First-principles data

formula  symmetry  case  theory  remark  work function [eV]
CdPdCa (100) surface  #62  10.8 Å slab  PBEsol  -  4.08
Nb2IrS6  C2/m  sheet, 1 layer  r2SCAN+D3(BJ)  doubtful  5.07
Al5Cu4Co (100) surface  #12  5.0 Å slab  PBEsol  -  4.02
Al2Cu3Pd4 (10-11) surface  #164  9.9 Å slab  r2SCAN  -  4.42
PdMg5 (110) surface  #123  9.1 Å slab  r2SCAN+SOC  -  3.79
Cu2ZrSi2 (100) surface  #139  5.6 Å slab  HSE06  doubtful  4.50
Ni7Ge2Si  I4/mmm  (100) surface, 7.2 Å film  r2SCAN  -  4.63
ZrTiPd  P4/mmm  (101) surface, 12.2 Å film  rev-vdW-DF2  -  3.37